Computed values

CaRuB4 (#65) was studied in DFT-PBEsol, where its intrinsic resistivity at 300 K equals 25 μΩ cm. Within DFT-r2SCAN, ThRhPd2 (P4/mmm) is found to have an intrinsic resistivity at 300 K of 11 μΩ cm. Within DFT-r2SCAN, Rh2Be (#139) is found to have an intrinsic resistivity at 300 K of 16 μΩ cm. Within DFT-r2SCAN, ScGa2 (#74) is found to have an intrinsic resistivity at 300 K of 26 μΩ cm.